Simulation summary

[r2SCAN ΔSCF on r2SCAN+rVV10 geometries] adsorbate-free Ge(100) with buckled Ge-Ge dimers in a p(2×2) arrangement, Cl atom (bonded to Ge of the surface) of the adsorbed product of the step SiCl3* → SiCl2* + Cl* (earlier: Si2Cl6 dissociates at its bond to SiCl3; SiCl3 = trichlorosilyl), at a coverage of 0.78/nm² (remark: its lab check passed, but had no case like this; the product may have lower forms): core-level Cl 2p3/2 binding energy (from the vacuum level of the adsorbate-free surface, calibrated to one measured line) = 203.08 eV
[r2SCAN ΔSCF on r2SCAN+rVV10 geometries] clean Si(111) 2×2, adatom/rest-atom reconstructed, Cl atom (in CH3AlCl; bonded to Al, and to Si of the surface) of reacted AlMe2Cl (split into CH3AlCl (on Si) and CH3 (on Si)), at a coverage of 0.65/nm² (remark: its lab check passed, but had no case like this; the real surface's full reconstruction is left out; other products may be lower): core-level Cl 2p3/2 binding energy (from the vacuum level of the adsorbate-free surface, calibrated to one measured line) = 204.71 eV
[HSE06 ΔSCF on r2SCAN+rVV10 geometries] bare (1̄11) surface of monoclinic HfO₂, Cl atom (bonded to 2 Hf of the surface) of reacted GeCl4 (split into Cl3Ge (on Hf and O) and Cl (on Hf)), at a coverage of 0.76/nm² (remark: its lab check passed, but had no case like this; other products may be lower): core-level Cl 2p3/2 binding energy (from the vacuum level of the adsorbate-free surface, calibrated to one measured line) = 203.51 eV
[r2SCAN ΔSCF on r2SCAN+rVV10 geometries] α-cristobalite SiO2(101) with 4.9 single silanols per nm², Cl atom (bonded to Mo) of intact adsorbed MoCl5, coverage 0.61 per nm² (remark: its lab check passed, but had no case like this): core-level Cl 2p3/2 binding energy (from the vacuum level of the adsorbate-free surface, calibrated to one measured line) = 205.21 eV
[PBEsol ΔSCF on r2SCAN+rVV10 geometries] clean wz-ZnO(101̄0) surface, Cl atom (in Cl2Ti; bonded to Ti, and to Zn of the surface) of the adsorbed product of the step TiCl3* → TiCl2* + Cl* (earlier: TiCl4 dissociates at its bond to Cl), at a coverage of 0.75/nm² (remark: its lab check passed, but had no case like this; the product may have lower forms): core-level Cl 2p3/2 binding energy (from the vacuum level of the adsorbate-free surface, calibrated to one measured line) = 203.81 eV